In2GaAlN4 [P3m1] | GGA-PBE | a 3.366 Å | lattice constant c 11.06 Å | theoretical density 5.850 g cm⁻³ | nearest-neighbor distance averaged over all atoms 1.992 Å
Na$_{4}$PNBr$_{2}$ [#156] | PET-MAD-S 1.6 (machine-learned potential) | atomic volume 22.7 Å³/atom
Zn₂AsBr [No. 166] | MACE-MPA-0 (machine-learned potential) | single-crystal elastic constant C11 68.06 GPa | single-crystal elastic constant C12 44.07 GPa | single-crystal elastic constant C13 32.02 GPa | single-crystal elastic constant C33 79.29 GPa | single-crystal elastic constant C44 -2.54 GPa
SrCuZnGe2 [I-4m2], +0.75% biaxial strain in the (001) plane | GGA-PBEsol | electronic density of states near the Fermi level (within about 0.2 eV) 0.242 states/eV per atom | energy difference ΔE with respect to the unstrained lattice 0.490 meV per atom
MnFe6Co [P4/mmm], -1.5% biaxial strain in the (001) plane, other dimensions held | GGA-PBEsol | electronic density of states near the Fermi level (within about 0.2 eV) 0.932 states/eV per atom | spin polarisation of the electronic states near the Fermi level 26.32 % | largest on-site spin moment 2.232 μB
InGaN2 [P3m1], at 9 GPa | GGA-PBEsol | lowest optical-branch frequency at the BZ center (negative for an imaginary mode) 99.44 cm^-1
LaAu2Si2 [I4/mmm] | MS2 (remark: doubtful: it includes the strain energy of another functional's geometry) | formation energy from the elements -0.60 eV per atom
VNb2TaO8 [Cmmm] | GGA-PBE | formation energy from the elements -2.60 eV per atom
HfFe [#187] | GGA-PBE | atomic volume 16.7 Å³/atom
IrIn$_{6}$Si$_{2}$O$_{8}$ [#225] | SevenNet-0 (machine-learned potential) | atomic volume 15.7 Å³/atom
cubic BaZrO3 [Pm-3m] | PBE0@PBE | theoretical direct band gap 5.973 eV; vs experiment: smallest direct gap 5.3 eV (cubic perovskite, Γ-Γ)
SrGa2 [P6/mmm], -0.8% uniaxial strain along [1-100] | GGA-PBEsol (remark: without LO-TO splitting) | highest phonon wavenumber at q = 0 (without LO–TO splitting) 231 cm^-1